Computed values

r2SCAN+rVV10 predicts that monoclinic C12H19O4P (P21, No. 4) has an average C Bader charge of 0.03 e, an average H Bader charge of 0.09 e, an average P Bader charge of 3.88 e and an average O Bader charge of -1.47 e.

r2SCAN meta-GGA gives hexagonal Y-Zr compound YZr11 (P6/mmm, No. 191) an average Y Bader charge of 1.17 e and an average Zr Bader charge of -0.11 e.

r2SCAN meta-GGA gives cubic strontium indium niobium oxide Sr2InNbO6 (Fm-3m, No. 225) an average Sr Bader charge of 1.66 e, an average In Bader charge of 2.00 e, an average Nb Bader charge of 2.88 e and an average O Bader charge of -1.36 e.

r2SCAN meta-GGA gives orthorhombic erbium palladium germanide ErPdGe (Imm2, No. 44) an average Er Bader charge of 1.65 e, an average Pd Bader charge of -1.02 e and an average Ge Bader charge of -0.64 e.

r2SCAN+rVV10 predicts that trigonal rubidium potassium nickel hydride RbKNiH6 (P3m1, No. 156) has an average Rb Bader charge of 0.81 e, an average K Bader charge of 0.83 e, an average Ni Bader charge of 0.42 e and an average H Bader charge of -0.34 e.

r2SCAN+rVV10 predicts that monoclinic cesium actinium magnesium sulfide CsAcMgS3 (P21/m, No. 11) has an average Cs Bader charge of 0.82 e, an average Mg Bader charge of 1.66 e, an average Ac Bader charge of 2.07 e and an average S Bader charge of -1.52 e.

r2SCAN meta-GGA gives monoclinic lanthanum iridium silicide La2IrSi2 (C2/m, No. 12) an average La Bader charge of 1.46 e, an average Ir Bader charge of -1.72 e and an average Si Bader charge of -0.60 e.

r2SCAN meta-GGA gives orthorhombic Ca-Au-Zn compound Ca3Au9Zn2 (Immm, No. 71) an average Ca Bader charge of 1.49 e, an average Au Bader charge of -0.61 e and an average Zn Bader charge of 0.51 e.

r2SCAN meta-GGA predicts that hexagonal calcium lanthanum nickel boride CaLaNi8B2 (P6/mmm, No. 191) has an average Ca Bader charge of 1.33 e, an average La Bader charge of 1.41 e, an average Ni Bader charge of -0.27 e and an average B Bader charge of -0.30 e.

r2SCAN meta-GGA gives orthorhombic Sr-Co-Sn compound SrCo2Sn8 (Cccm, No. 66) an average Sr Bader charge of 1.41 e, an average Co Bader charge of -0.51 e and an average Sn Bader charge of -0.05 e.

r2SCAN meta-GGA predicts that tetragonal Rh-Zn-Ga compound RhZnGa4 (I4/mcm, No. 140) has an average Rh Bader charge of -1.03 e, an average Zn Bader charge of 0.23 e and an average Ga Bader charge of 0.20 e.

r2SCAN meta-GGA predicts that ScPd3Al2 (P4/mmm) has an average Sc Bader charge of 1.55 e, an average Pd Bader charge of -1.73 e and an average Al Bader charge of 1.81 e.

r2SCAN meta-GGA predicts that rhombohedral Hf-Ag-Zn compound HfAg2Zn9 (R-3m, No. 166) has an average Hf Bader charge of 1.44 e, an average Ag Bader charge of -0.15 e and an average Zn Bader charge of -0.13 e.

r2SCAN meta-GGA gives trigonal gadolinium hafnium nitride Gd2HfN3 (P-3m1, No. 164) an average Gd Bader charge of 1.72 e, an average Hf Bader charge of 2.25 e and an average N Bader charge of -1.89 e.

r2SCAN meta-GGA predicts that tetragonal ordered FeCoNiGa0.5Al0.5 (P-4m2, No. 115) has an average Fe Bader charge of 0.36 e, an average Co Bader charge of -0.58 e, an average Ni Bader charge of -0.79 e, an average Ga Bader charge of 0.19 e and an average Al Bader charge of 1.83 e.

r2SCAN meta-GGA gives orthorhombic Ca-Fe-Al compound CaFeAl4 (Pmma, No. 51) an average Ca Bader charge of 1.30 e, an average Fe Bader charge of -3.97 e and an average Al Bader charge of 0.67 e.

r2SCAN meta-GGA gives tetragonal sodium palladium hydride NaPdH2 (P4/mmm, No. 123) an average Na Bader charge of 0.83 e, an average Pd Bader charge of -0.22 e and an average H Bader charge of -0.31 e.

r2SCAN meta-GGA gives hexagonal ordered ScTe0.5Se0.5 (P-6m2, No. 187) an average Sc Bader charge of 1.50 e, an average Te Bader charge of -1.46 e and an average Se Bader charge of -1.54 e.

r2SCAN meta-GGA predicts that monoclinic Mg-Ga-Al compound MgGa6Al2 (C2/c, No. 15) has an average Mg Bader charge of 1.54 e, an average Ga Bader charge of -0.58 e and an average Al Bader charge of 0.97 e.

r2SCAN+rVV10 predicts that monoclinic scandium tin telluride Sc5SnTe5 (C2/m, No. 12) has an average Sc Bader charge of 1.60 e, an average Sn Bader charge of -1.73 e and an average Te Bader charge of -1.25 e.

r2SCAN+rVV10 predicts that monoclinic barium indium neptunium sulfide Ba2InNpS6 (P21/c, No. 14) has an average Ba Bader charge of 1.53 e, an average In Bader charge of 1.46 e, an average Np Bader charge of 2.01 e and an average S Bader charge of -1.09 e.

r2SCAN meta-GGA gives cubic Hf-V-Rh-Al compound HfVRhAl (F-43m, No. 216) an average Hf Bader charge of 1.33 e, an average V Bader charge of 0.33 e, an average Rh Bader charge of -2.53 e and an average Al Bader charge of 0.87 e.

r2SCAN meta-GGA gives monoclinic Ti-Pd-Au compound TiPdAu4 (P21/m, No. 11) an average Ti Bader charge of 1.59 e, an average Pd Bader charge of -0.14 e and an average Au Bader charge of -0.36 e.

r2SCAN meta-GGA predicts that orthorhombic As2 N1 V4 (Pbam, No. 55) has an average V Bader charge of 1.06 e, an average As Bader charge of -1.23 e and an average N Bader charge of -1.77 e.

r2SCAN meta-GGA gives tetragonal Ba-Rh-Pd-In compound Ba2RhPd3In4 (P-4m2, No. 115) an average Ba Bader charge of 1.28 e, an average Rh Bader charge of -0.84 e, an average Pd Bader charge of -0.90 e and an average In Bader charge of 0.25 e.

r2SCAN meta-GGA gives monoclinic strontium platinum germanide Sr3Pt2Ge4 (C2/m, No. 12) an average Sr Bader charge of 1.39 e, an average Pt Bader charge of -1.32 e and an average Ge Bader charge of -0.38 e.

r2SCAN meta-GGA predicts that orthorhombic yttrium bismuth iridium oxide YBi2IrO8 (Cmmm, No. 65) has an average Y Bader charge of 2.29 e, an average Bi Bader charge of 2.21 e, an average Ir Bader charge of 2.16 e and an average O Bader charge of -1.11 e.

r2SCAN meta-GGA gives hexagonal zirconium indium antimonide Zr6InSb2 (P-62m, No. 189) an average Zr Bader charge of 0.94 e, an average In Bader charge of -1.89 e and an average Sb Bader charge of -1.89 e.

r2SCAN meta-GGA gives monoclinic Mg-In compound Mg3In5 (Cm, No. 8) an average Mg Bader charge of 1.41 e and an average In Bader charge of -0.84 e.

r2SCAN meta-GGA predicts that monoclinic calcium yttrium sulfide Ca4Y3S8 (C2/m, No. 12) has an average Ca Bader charge of 1.49 e, an average Y Bader charge of 1.96 e and an average S Bader charge of -1.48 e.

r2SCAN meta-GGA gives trigonal C2 Ge2 Ta3 V1 (P3m1, No. 156) an average Ta Bader charge of 1.49 e, an average V Bader charge of 1.27 e, an average Ge Bader charge of -0.92 e and an average C Bader charge of -1.95 e.

r2SCAN meta-GGA predicts that monoclinic Sr-Zn-Ga compound Sr3ZnGa3 (C2/m, No. 12) has an average Sr Bader charge of 1.29 e, an average Zn Bader charge of -0.50 e and an average Ga Bader charge of -1.12 e.